Computed values

PBE0 predicts that rhombohedral BiSbSe3 (R3m, No. 160) (ordered R3m structure with 50% unlike-atom pairs) (remark: doubtful: it includes the strain energy of another functional's geometry) has a configurational energy relative to the ordered R3m structure containing 33% unlike pairs of -7.456 meV atom⁻¹.